DFT results

uncharged aqueous species [Pb(NO<sub>3</sub>)(OH)(H<sub>2</sub>O)<sub>2</sub>], roughly square pyramidal, singlet, ligand bound by 2 O; ligand, in any protonation state: nitrate by ωB97M-V/SMD//B3LYP-D4 with no outer waters -> lowest Wiberg bond order from Pb to the ligand's O 0.11, highest Wiberg bond order from Pb to the ligand's O 0.17, Wiberg bond order from Pb to hydroxide 0.60, lowest Wiberg bond order from Pb to water 0.18, highest Wiberg bond order from Pb to water 0.22